Simulation summary

* Nb-W-Mo compound NbW3Mo2 [#123], (101) facet, 12.0 Å slab: r2SCAN γ_surf 3.61 J/m²
* Pd-Ag-Zn compound Pd3AgZn [#12], (001) facet, 7.0 Å slab: HSE06 (remark: doubtful: it includes the strain energy of another functional's geometry) γ_surf 1.24 J/m²